Computed values

r2SCAN on r2SCAN+rVV10 geometries run on γ-InSe (R3m) with N on 3.12% of the Se sites (5.3×10²⁰ cm⁻³), bulk layered crystal, periodic array of neutral dopants, site beside 3 In (in its layer's upper half, along z), at the undoped r2SCAN+rVV10 lattice, site symmetry 3m, no spin-orbit coupling (remark: not checked against measurements; another form is close in energy, and other methods may prefer it; its carriers are neither clearly free nor bound) finished: calculated gap between occupied and unoccupied bands of the doped supercell at the sampled k-points = 0.024 eV
r2SCAN+rVV10//rev-vdW-DF2 run on reaction HfH(cyclo[CCHCHCHCH])Cp(NH)* → HfH(cyclo[CCHCHCHCH])(NH)* + (Cp)* on Hf/N-terminated HfN(100) (remark: the same calculation in rev-vdW-DF2 missed its lab check; the saddle has no imaginary mode on a rigid slab; the barrier may be too low, as DFT didn't follow the whole path) finished: transition-state energy relative to the adsorbed reactant = 0.89 eV
B2GP-PLYP-D3(BJ)//ωB97X-D3(BJ) run on gas-phase dissociation LaCl2(OtBu) → LaCl2 + OtBu (remark: not checked against measurements) finished: bond cleavage energy at 0 K = 5.11 eV
PBEsol on HSE06 geometries run on beta-Si₃N₄ in P6₃/m, mercury atom occupying a silicon lattice site, charge -1, spin 1/2, about Cs symmetry, nucleus: Si with 4 N at 1.66 to 1.75 Å, 4.17 Å from the atom with the most spin, mean of 2 alike (remark: the isotropic part lacks core polarization) finished: ²⁹Si isotropic hyperfine coupling constant = 1.86 MHz, anisotropic HF interaction constant b for ²⁹Si (defined by A∥ = a + 2b) = -0.71 MHz
G0W0@ωB97X-D3(BJ)//ωB97X-D3(BJ) run on gaseous Ta(OMe)2, name: dimethoxotantalum (remark: not checked against measurements; a ground state's spin is unsure) finished: E_B of occupied level 7 (numbered from the HOMO, degenerate levels grouped) = 15.8 eV, E_B of occupied level 8 (numbered from the HOMO, degenerate levels grouped) = 16.8 eV, E_B of occupied level 9 (numbered from the HOMO, degenerate levels grouped) = 22.1 eV, E_B of occupied level 10 (numbered from the HOMO, degenerate levels grouped) = 22.7 eV, E_B of occupied level 11 (numbered from the HOMO, degenerate levels grouped) = 30.2 eV, E_B of occupied level 12 (numbered from the HOMO, degenerate levels grouped) = 30.9 eV
HSE06 run on a-In–Ga–Zn–O with cation ratio In:Ga:Zn = 2:2:1, interstitial H (charge 0; as H on metal; nearest metals Zn at 2.0 Å, Zn at 2.1 Å, Ga at 2.8 Å, Zn at 2.9 Å and Ga at 3.0 Å) (remark: not checked against measurements; a learned potential made the glass) finished: energy relative to the mean of the two neighbouring charge states, positive if this form is never stable, counting only the hydride at -1 = 1.79 eV
RPBE run on ZnO in P6₃mc, WZ, hydrostatic tensile loading (remark: not checked against measurements; the crystal gives way abruptly) finished: theoretical strength in hydrostatic tension at the first true-stress peak = 16.1 GPa, average linear strain (engineering) at peak stress = 8.2 %
LAK on r2SCAN geometries run on amorphous In-Ga oxide (In:Ga = 1:1), O atom (bonded to 3 In and 1 Ga; to 3 In without the defect; 3.73 Å from the defect) at interstitial H (charge +1; as a hydroxyl; nearest metals Ga at 2.4 Å, Ga at 2.4 Å, In at 2.8 Å, In at 2.9 Å and Ga at 3.0 Å) (remark: such values missed their lab check; a learned potential made the glass; includes a lasting rearrangement of the glass; the sign means little, as η is near 1) finished: ¹⁷O QCC (C_Q) = 2.11 MHz
PBEsol on r2SCAN geometries run on substitutional B on the Ta site in amorphous Ru₃₇Ta₃₇N₂₆, site average (remark: not checked against measurements; a learned potential made the glass; only 1 site gave a value; sites were chosen for an easy hop of the host's atom) finished: E_m into a neighbouring V_Ta = 0.50 eV
r2SCAN ΔSCF on r2SCAN+rVV10 geometries run on hydroxylated monoclinic ZrO₂ (1̄11) facet with 4.5 μ-OH groups per nm², N atom (in C16H41HfN4; bonded to 2 C and Hf; N-C 1.46 to 1.47 Å, N-Hf 2.03 Å) of reacted Hf(NEt2)4 (turned into C16H41HfN4 (with H from the slab, on O)), surface concentration Γ = 0.56 nm⁻² (remark: not checked against measurements; other products may be lower) finished: N 1s XPS chemical shift relative to N bonded to 2 C and Hf in gaseous TDEAH, Hf(NEt2)4 = -0.26 eV, initial-state part of the N 1s shift (relative to N bonded to 2 C and Hf in gaseous Hf(NEt2)4) = 0.53 eV, final-state (screening) part of the N 1s shift (relative to N bonded to 2 C and Hf in gaseous Hf(NEt2)4) = -0.79 eV
a mean-field microkinetic model on rev-vdW-DF2 (worse than guessing on published processes) run on Cu deposition on the (111) face of Cu via thermal ALD half-cycles of Cu(acac)2 and H₂O₂, doses: 10 Pa for 2 s then 100 Pa for 10 s, with 5 s purges, acac: acetylacetonate (remark: this model missed its lab check; the precursor already loosens a ligand as it lands; the model has no sink for the precursor's carbon, so any that stays limits growth; no sign that the precursor is stable; saturation is unsure, as dense layers rebuild the surface; rests on which adsorbates are assumed to crowd each other; the precursor may go on decomposing, so the real window may end far lower; the film may be impure; the window has gaps) finished: ALD window upper limit (scan range 50–400 °C) = 325 °C
rev-vdW-DF2 run on P_Cl in free-standing monolayer BiOCl (remark: depends on the cell's size; the same atoms are lower as another defect; one charge is never the lowest in HSE06 (negative U); such values missed their lab check) finished: (+1/0) defect level above the top of the valence band = 1.45 eV, donor ionization energy (+1/0) = 1.31 eV, vacuum-aligned ε(+1/0) = -6.21 eV